crystal & space group & system & functional & remark & result \\
\hline
perovskite SrTiO3 with 1 Ti replaced by Hf in a supercell of 4 formula units & - & (111) film at 0% biaxial strain, space group P1, pseudocubic axes a ≤ b ≤ c & DFT (LDA) & the same calculation in r2SCAN+rVV10 missed its lab check; for one orientation of the dopants; the cell is polar, so this may be a frozen ferroelectric's response; r2SCAN+rVV10 missed a lab check of how strain shifts anatase's soft mode; omits the quantum motion that keeps real SrTiO3 non-polar & a-axis soft-mode frequency 74 cm-1; polar soft-mode frequency ω_SM along b 84 cm-1; polar soft-mode frequency ω_SM along c 53 cm-1; a-axis soft-mode contribution normalized to the a-axis ionic dielectric constant 0.74; soft-mode fraction of the ionic dielectric tensor component ε_ion,bb 0.60; c-axis soft-mode contribution normalized to the c-axis ionic dielectric constant 0.13 \\
amorphous Ga2O3 & - & O atom (bonded to 3 Ga; 2.46 Å from the defect) at an O vacancy (charge +2; the missing O was bonded to 3 Ga; nearest metals Ga at 2.1 Å, Ga at 2.1 Å, Ga at 2.3 Å, Ga at 2.7 Å and Ga at 3.1 Å) & DFT-r2SCAN & not checked against measurements; a learned potential made the glass; without the cell's charged background, about 0.2 eV higher per unit of positive charge; with the core hole its sign may differ & initial-state O 1s binding energy relative to the average for oxygen in the defect-free film 0.68 eV; ΔE_B(O 1s, initial state) with respect to the same site in the defect-free cell 0.65 eV \\
MoCp(CO)2 adsorbed on Mo(321) & - & - & rev-vdW-DF2 & - & shortest molybdenum-molybdenum bond from adsorbate to surface 2.79 angstrom; shortest adsorbate-to-substrate C–Mo bond distance 2.12 angstrom; shortest adsorbate-to-substrate O–Mo bond distance 2.12 angstrom; longest Mo-C bond length in the adsorbate 2.35 angstrom; longest C-C bond length in the adsorbate 1.44 angstrom; longest C-O bond length in the adsorbate 1.40 angstrom \\
La–Gd co-doped polar o-phase HfO2 (Pca2_1) with La on 3.12% and Gd on 3.12% of cation sites, compensated by vacancies on 1.56% of O sites & - & stress-free, one quasi-random Hf30LaGdO63 cell, uniform polarization reversal with oxygen crossing the cation planes, through Pbcm & DFT-PBEsol & the same calculation in r2SCAN+rVV10 missed its lab check; real films switch at far lower fields & forward intrinsic coercive field (maximum-slope estimate from the switching path) 18.3 MV/cm; intrinsic coercive field for backward switching, from the steepest slope of the energy path 18.5 MV/cm \\
gas-phase reaction RhCp(CO)(PMe3) → RhCp(PMe3) + CO & - & - & CCSD(T)//PBE0-D3(BJ) & not checked against measurements; a ground state's spin is unsure & bond-breaking enthalpy at 298 K 257.0 kJ/mol \\
bare monoclinic ZrO2(-111) & - & Cl atom (bonded to 2 Zr of the surface) of reacted Cl2 (split into Cl (on O) and Cl (on Zr)), coverage 0.75 per nm² & PBEsol ΔSCF on r²SCAN+rVV10 geometries & not checked against measurements; other products may be lower & Cl 2p3/2 BE shift (reference: Cl attached to Cl in Cl2 vapor) -4.60 eV \\
AlN(0001) with 75% of the surface Al atoms bearing NH2 and 25% bearing NH3 & - & reaction NH2* + BuPO3H2 → O2P(OH)Bu* + NH3 (BuPO3H2 = butylphosphonic acid), 1.00 nm² cell, gas at 10 Pa & transition-state theory on HSE06-D3(BJ)//r²SCAN+rVV10 & r2SCAN+rVV10 missed its lab check on sticking probabilities; a higher saddle may lie on the way; the polar slab has an unscreened field; with estimated vibrations & log10 of net reaction events per site per second at 150 °C, disregarding competing reactions -25.5; log10 of net reaction events per site per second at 250 °C, disregarding competing reactions -21.1; log10 of net reaction events per site per second at 350 °C, disregarding competing reactions -18.1; log10 of net reaction events per site per second at 450 °C, disregarding competing reactions -16.0 \\
α-PbO2-type TiO2 with 5 Ge for Ti in 8 formula units & - & one quasi-random cell, stress-free & HSE06 on r²SCAN+rVV10 geometries & the same calculation in r2SCAN+rVV10 missed its lab check; these methods wrongly put other TiO2 phases below rutile; the α-PbO2-type cell's phonons weren't tested & ΔE_tot w.r.t. the rutile-type phase 36.6 meV per formula unit \\
clean InN(10-10) & - & reaction Sc (adatom) + In (top layer) → Sc (top layer) + In (adatom) (incorporation of an adatom), 1.61 nm² cell & r²SCAN+rVV10 & not checked against measurements & energy change on incorporation (negative if favorable) -1.70 eV \\
breaking of the Si-N bond by F⁻(aq) in silicon nitride modeled as the cluster Si(OH)F2-NHSiH3 & - & 3 further explicit waters, etchant at 1 mol/L, associative path & ωB97M-V/C-PCM//B3LYP-D4 & this method missed its lab check; the change with temperature is unreliable; ωB97M-V's Si-N barriers are far below those from measured etch rates & log10 k (Eyring, per bond, k in s⁻¹, 80 °C, 1 M etchant) 3.6 \\
gas-phase reaction SnH2(NMe3) → SnH2 + NMe3 & - & - & CCSD(T)//PBE0-D3(BJ) & not checked against measurements & bond-breaking enthalpy at 298 K 105.7 kJ/mol \\
InGaZnO4 in the amorphous state & - & O atom (bonded to 2 In and 1 Ga; 3.86 Å from the defect) at an O vacancy (charge +2; the missing O was bonded to 1 In, 1 Ga and 2 Zn; nearest metals Zn at 2.2 Å, Zn at 2.4 Å, In at 2.4 Å, Ga at 3.0 Å and In at 3.6 Å) & LAK on r²SCAN geometries & such values missed their lab check; a learned potential made the glass; includes a lasting rearrangement of the glass & NQCC C_Q for ¹⁷O 4.56 MHz \\
solute W at the Mo(110)/bcc-Ta(110) CSL heterointerface & - & one solute atom per 0.63 nm², matched at 9:8 surface cells, rotated by 19.5°, Ta strained by 1.1% and 1.1% & DFT-r2SCAN & this method missed its lab check; an idealized interface, with no sites tried inside the Ta; an atom of the conductor has entered the other material & ΔW_sep per solute atom (Rice-Wang), solute on the Mo fracture surface, negative for embrittlement 0.00 eV; change in the Griffith work of interfacial separation due to the solute (solute on the Mo fracture surface) 0.00 J/m² \\
bare Cu(111) versus methylated amorphous SiO2 (SiOCH model) with 2.8 Si-CH3 per nm² and 1.4 OH per nm² & - & initial uptake of bis(cyclopentadienyl)cobalt after the inhibitor acetylacetone (enol) (100 Pa; a full layer wherever it stays), precursor at 10 Pa & transition-state theory on r²SCAN+rVV10 (no better than guessing on published processes) & this method missed its lab check on sticking probabilities; first steps on ideal surfaces, not a film's selectivity; one patch of a glass that a learned potential made; the slab may have a lower form; this approach missed its lab check on selectivity; uptake on Cu(111) is rough & log10 of the uptake rate ratio of Cu(111) to SiOCH at 150 °C -1.0 \\
monoclinic (P21/c) ZrO2 with La on 12.5% of the cation sites and compensating vacancies on 3.12% of the O sites & - & stress-free, one quasi-random Zr28La4O62 cell & DFT-HSE06 & not checked against measurements & direction-averaged optical permittivity 4.41 \\
rearranged OAc⁺ → CH3CO + O⁺ (gas phase) & - & parent molecule: the neutral radical of the acetato ligand & ωB97M-V//ωB97X-D3(BJ) & not checked against measurements & dissociation energy at 0 K 10.55 eV \\
c-Si & - & H at an interstitial site, charge -1, no free-carrier scattering, 1e20 defects/cm³ & r²SCAN + T-matrix and Boltzmann transport & this method missed its lab check on dopants that give free carriers & decrease in the lattice contribution to the thermal conductivity at room temperature 24 %; defect-induced thermal resistivity at room temperature 2.0 m K/kW \\
cubic Al1 Ru1 & Pm-3m, no. 221 & randomly distributed substitutional Al on Ru sites, 6.1 per 100 lattice sites, or 12% of the Ru sites, atoms at rest, averaged over directions & r²SCAN + Kubo-Greenwood on PBEsol geometries & not checked against measurements & residual resistivity ρ_0 57.0 uOhm cm; residual resistivity per unit defect concentration 9.3 μΩ cm per % of sites \\
the gas-phase oxidative addition PtCl2(CO) + H2O → PtH(OH)Cl2(CO) & - & - & PBE0-D3(BJ)//ωB97X-D3(BJ) & the same calculation in ωB97M-V missed its lab check on transition metals' reaction enthalpies & H(products) − H(reactants) at 298 K 53.7 kJ/mol \\
C dangling bond with three Si neighbors and an added H atom near the 4H-SiC(0001)/Al2O3 interface & - & 1.1 Å into the 4H-SiC from interface 2, the C face, (000-1), of 4H-SiC against Al2O3 & HISS & one site in one model; a lower structure may be missing; the same calculation in HSE06 missed its lab check & E_b(H) at constant q = 0 (vs. free H atom, E_b > 0 means bound) 4.25 eV; binding energy relative to an isolated H atom (positive if bound) with the Fermi level at the 4H-SiC valence band maximum 4.25 eV; energy cost of removing the bound H as a free atom with E_F at mid-gap of 4H-SiC 4.12 eV; H removal energy referenced to the free atom at E_F = E_v + E_g of 4H-SiC (positive if bound) 2.28 eV \\
amorphous In-Ga-Zn oxide (In:Ga:Zn = 1:1:2) & - & O atom (bonded to 2 Ga and 1 Zn at 1.83 to 2.00 Å), defect-free, quenched sample 3 & LAK on r²SCAN geometries & such values missed their lab check; a learned potential made the glass & NQCC C_Q for ¹⁷O 5.57 MHz \\
amorphous indium gallium oxide (1:5 In:Ga) with one O replaced by F & - & at an O site originally bonded to Ga at 1.84 Å, Ga at 1.84 Å, Ga at 1.92 Å & HSE06 (relaxed in HSE06) & a learned potential made the glass; not checked against measurements; one site in one model & V_O filling energy per ½F2 (charge 0 vacant, +1 occupied, ε_F at the CBM, negative if energy is released) -3.37 eV; V_O filling energy per ½F2 (charge +2 vacant, +1 occupied, ε_F at the CBM, negative if energy is released) -5.13 eV \\
clean TiN(100) & - & reaction RuCp2 → C10H9Ru* + H* (by C-H scission, with the H going to the surface's N; RuCp2 = bis(cyclopentadienyl)ruthenium) at a full inhibitor layer of butanal (bound by butanal → C4H7O* + ½ H2; 5.6 per nm²), 1.78 nm² cell & optB88-vdW//r²SCAN+rVV10 & not checked against measurements; a spectator ligand has slipped on or left its metal; the inhibitors move aside, over an unknown barrier & reaction energy to the adsorbed products, relative to the separated reactants 2.73 eV \\
surface reaction AlHCl_ads → AlH_ads + Cl_ads on RhAl(110), Al/Rh termination & - & - & rev-vdW-DF2 & this method missed its lab check; a bond is so stretched that an adsorbate may be little more than its pieces & transition-state energy relative to the adsorbed reactant 0.81 eV \\